DFT results

Calculations on Cd4HgSe5 [I-4, #82] with HSE06 yield a computed Eg (direct) of 1.136 eV. With vdW-DF3-opt1, we obtain for S3SiTl [P-31m, #162] (remark: without LO-TO splitting) a highest optical phonon frequency at Γ of 516 1/cm. With HSE06, we obtain for SnZrF6 [R-3] a computed energy band gap of 5.56 eV. Calculations on NbNi [P4/mmm, #123] (in the unit cell of VNi) with r2SCAN (remark: without LO-TO splitting) yield a highest optical phonon frequency at Γ of 344 1/cm. Calculations on titanium dioxide [Pna2_1, #33] with r2SCAN yield a lowest optical-branch frequency at the BZ center (negative for an imaginary mode) of 15.27 1/cm, a relative permittivity εr (electronic contribution, averaged over directions) of 2.985 and a static refractive index n(0) averaged over directions of 1.728. In the lab, TiO2 (phase not stated) shows a refractive index of 2.584 (single crystal). In the lab, TiO2 (rutile, P42/mnm) shows an electronic permittivity of 7.37 (weighted mean over directions). With r²SCAN+rVV10, we obtain for Ca3PbS8Sr3 [R-3m, #166] (remark: doubtful) a hole effective mass (harmonic mean over directions) of 0.526 m₀. With r2SCAN, we obtain for Ba2BiTaO6 [C2/m] a lowest optical-branch frequency at the BZ center (negative for an imaginary mode) of 57.26 1/cm, a relative permittivity εr (electronic contribution, averaged over directions) of 5.138 and a static refractive index n(0) averaged over directions of 2.267. Calculations on TiPt6Pd [P4/mmm] with HSE06 (remark: without LO-TO splitting) yield a highest optical phonon frequency at Γ of 203 1/cm. Calculations on Cl4S3SeZn4 [P1, #1] with r2SCAN yield an average electron effective mass of 0.58 m₀. Calculations on CaMgLa2 [Pmm2] with PBEsol yield a bulk modulus B0 of 26 GPa. Calculations on Hf3MgO4 [Pm-3m, #221] with HISS yield an average DOS within approximately ±0.2 eV of the Fermi level of 0.453 states/eV per atom. Calculations on Ba3OS4Ti [R3m, #160] with HSE06 yield a ΔHf of -2.22 eV/atom. Calculations on AlCTaTi [P-6m2, #187] with PBEsol yield an electron-phonon resistivity at 300 K of 20.1 μΩ·cm. With SevenNet-0 (machine-learned potential), we obtain for Mn4NbTi [F-43m, #216] (remark: without LO-TO splitting) a highest optical phonon frequency at Γ of 276 1/cm. Calculations on ClCs2F3KRb [Pm, #6] with PBEsol yield a volume per atom of 27.6 Å3/atom. Calculations on Ba3In4O9 [R3, #146] with r2SCAN yield an average electron effective mass of 0.28 m₀. Calculations on CuZn4 [I4/mmm, #139] with MACE-MPA-0 (machine-learned potential) yield a bulk modulus B0 of 76 GPa. With HSE06+D3(BJ), we obtain for AgAuS2 [C2/m] (+1% uniaxial strain along [100]) (remark: doubtful) a computed Eg (direct) of 1.721 eV. With HSE06, we obtain for Al3Ba2Cu6Sr [C2/m, #12] (remark: doubtful: the k-mesh, or the interpolation on it, may be too coarse) an average DOS within approximately ±0.4 eV of the Fermi level of 0.481 states/eV per atom. With r2SCAN, we obtain for Cd3MgS4 [P-43m, #215] (-2.4% biaxial strain parallel to (001)) (remark: without LO-TO splitting) a highest optical phonon frequency at Γ of 346 1/cm. Calculations on CoNi4Pd [Cmmm, #65] (+0.75% biaxial strain parallel to (001)) with PET-OMat-S (machine-learned potential) yield a volume per atom of 11.7 Å3/atom. Calculations on AlGaN2 [P3m1, #156] with PBEsol yield a volume per atom of 10.9 Å3/atom. Calculations on Ga3Ge2O14SbSr3 [P321, #150] (-1.5% biaxial strain parallel to (0001)) with G0W0+BSE yield a refractive index n at 589 nm with electron-hole interaction of 1.858. With PBEsol, we obtain for scandium aluminate [R-3, #148] (remark: without LO-TO splitting) a highest optical phonon frequency at Γ of 690 1/cm. With HSE06, we obtain for N4Ta2TiZr [Cmmm, #65] a computed energy band gap of 0.00 eV. With PBEsol, we obtain for AlGa3N2P2 [Cmm2, #35] a Debye temperature derived from elastic moduli of 512.8 K. With r2SCAN, we obtain for AlNbTiW [P4mm, #99] a lowest optical-branch frequency at the BZ center (negative for an imaginary mode) of 151.8 1/cm. Calculations on V2Pt3Zn [P4/mmm] (+1.5% uniaxial strain along [001]) with HSE06 yield a volume per atom of 14.1 Å3/atom. With PBEsol+D3, we obtain for NaPSn [R3m, #160] a ΔHf of -0.30 eV/atom. Calculations on Ag2S4SiSr [I222, #23] with PBEsol (remark: doubtful) yield a relative permittivity εr (electronic contribution, averaged over directions) of 6.920 and a static refractive index n(0) averaged over directions of 2.631. With HSE06, we obtain for SnPbGe2CSi3 [Pm] a volume per atom of 21.8 Å3/atom. With M08-HX, we obtain for TiSi3C4 [P3m1] (+1.6% uniaxial strain along [1-100]) a computed Eg (direct) of 4.477 eV.